With DFT (LDA), we obtain for a two-dimensional (2D) nanosheet of ordered GaTe₀.₅Se₀.₅ (space group P6₃mc) (1-layer slab) a cleavage energy of 0.2 J/m2.

Calculations on TaW₃Mo (space group Fmm2) with PET-OMat-S (machine-learned potential) yield a bulk modulus of 264 GPa.

Calculations on ordered SnSe₀.₂₅S₁.₇₅ (space group P3m1) with PBE+D3 yield a hole mass (harmonic mean over directions) of 0.749 m_e, a shear modulus (Hill average) of 20.97 GPa, a Young's modulus (Hill average) of 51.88 GPa, an elastic constant C11 of 118.3 GPa and an elastic constant C12 of 30.02 GPa.

With DFT (PBE), we obtain for a substitutional Co impurity at the Cr site in rhombohedral CrCl₃ (substituted fraction x = 1/8) a net spin moment of the cell of 3 μB and a largest spin moment on one atom of 2.641 μB.